DFT results

amorphous SiO₂ surface with 4.1 OH groups per nm², band of the O-H stretch of hydrogen-bonded OH bonded to Si (one mode per cell) at the reacting site before the step O-H* + O-HfBr3* → (O)2HfBr2* + HBr (earlier: HfBr4 binds at O-H and loses Br as HBr), simulation cell of 1.5 nm² by rev-vdW-DF2 (remark: not checked against measurements; one small patch, and a learned potential made the glass) => IR intensity per cell from the dynamic dipole normal to the surface 25 km/mol